{"compound": "a-SiO₂ (4.1 OH/nm²)", "system": "N atom (in a molecule with no bond to the surface; bonded to H and 2 C; accepting an H bond from O) of intact adsorbed HNMe2, coverage = 0.69/nm2", "method": "r2SCAN ΔSCF on r2SCAN+rVV10 geometries", "remark": "not checked against measurements; one small patch, and a learned potential made the glass; the surface is metastable, as it has a lower form; at best metastable, as a reacted form is lower", "core-level N 1s binding-energy shift (relative to N bonded to H and 2 C in gaseous HNMe2) [eV]": 1.01, "initial-state part of the N 1s shift (relative to N bonded to H and 2 C in gaseous HNMe2) [eV]": 1.90, "final-state (screening) part of the N 1s shift (relative to N bonded to H and 2 C in gaseous HNMe2) [eV]": -0.89}